Compound & Space group & System & Theory & Remark & Unstable stacking fault energy (also relaxed sideways) [mJ/m²] & Fraction of the slip at the energy's maximum (also relaxed sideways) \\
\hline
cadmium(II) selenide & No. 216 & slip by 1/2[1-10] on the (111) plane, glide-type plane, not shuffle & DFT (r2SCAN) & not checked against measurements & 575 & 0.25 \\